Computed values

r2SCAN with HSE06 band edges gives Y at the Zr position ($\mathrm{Y_{Zr}}$) in HfZrO$_4$ (P2$_1$, #4) an emission width at 300 K (electron capture at charge 0) of 0.62 eV. r2SCAN+rVV10 with HSE06 band edges gives Al at the Hf position ($\mathrm{Al_{Hf}}$) in 1T-HfS$_2$ (P$\bar{3}$m1, #164) (remark: further charges may be stable) an emission width at 300 K (electron capture at charge 0) of 0.45 eV. HSE06 hybrid DFT predicts that Zr at the Y position ($\mathrm{Zr_{Y}}$) in rhombohedral YOF has an emission width at 300 K (hole capture at charge 0) of 0.76 eV. r2SCAN with HSE06 band edges gives a N vacancy defect ($\mathrm{Vac_{N}}$) in Si$_2$(CN$_2$)N$_2$ (Aea2, #41) (site 8b at 0.03 0.09 0.06) (remark: further charges may be stable) an emission width at 300 K (hole capture at charge 0) of 0.80 eV. r2SCAN with HSE06 band edges gives Zr at the Y position ($\mathrm{Zr_{Y}}$) in YBi(PO$_4$)$_2$ (I$\bar{4}$m2, #119) an emission width at 300 K (hole capture at charge 0) of 0.74 eV. r2SCAN with HSE06 band edges gives O vacancy in Sr3MgPtO6 (R-3c) (remark: further charges may be stable) an emission width at 300 K (electron capture at charge +1) of 0.59 eV. r2SCAN+rVV10 with HSE06 band edges predicts that Fe on Mg's site in Sr2MgAs2 (Cmc21) has an emission width at 300 K (electron capture at charge +1) of 0.31 eV. r2SCAN with HSE06 band edges predicts that O vacancy in CdPtGeO5 (C2/c) (site 8f at 0.11 0.21 0.62) (remark: further charges may be stable) has an emission width at 300 K (hole capture at charge -1) of 0.39 eV. r2SCAN with HSE06 band edges predicts that interstitial Zr in cubic BaZrO3 (Pm-3m) (remark: further charges may be stable) has an emission width at 300 K (hole capture at charge +3) of 0.66 eV. r2SCAN with HSE06 band edges gives O on S's site in Y3ONS2 (C2/m) (site 4i at 0.22 0 0.15) an emission width at 300 K (electron capture at charge +1) of 0.47 eV. HSE06 hybrid DFT predicts that Li on C's site in C (Fd-3m) has an emission width at 300 K (electron capture at charge 0) of 0.40 eV. r2SCAN with HSE06 band edges predicts that Zr at the Sc position ($\mathrm{Zr_{Sc}}$) in KScO$_2$ (R$\bar{3}$m, #166) (remark: further charges may be stable) has an emission width at 300 K (hole capture at charge 0) of 0.63 eV. r2SCAN with HSE06 band edges gives Sb at the Ge position ($\mathrm{Sb_{Ge}}$) in melilite-type Sr$_2$MgGe$_2$O$_7$ an emission width at 300 K (hole capture at charge 0) of 0.77 eV. r2SCAN with HSE06 band edges gives Mg at the Ga position ($\mathrm{Mg_{Ga}}$) in GaAl$_3$N$_4$ (Pmn2$_1$, #31) (remark: further charges may be stable) an emission width at 300 K (electron capture at charge 0) of 0.53 eV. r2SCAN with HSE06 band edges gives Pb at the Ga position ($\mathrm{Pb_{Ga}}$) in GaAs an emission width at 300 K (hole capture at charge 0) of 0.20 eV. r2SCAN with HSE06 band edges predicts that N on S's site in LaS2 (Pnma) (site 4c at 0.1 0.25 0.66) has an emission width at 300 K (hole capture at charge -1) of 0.40 eV.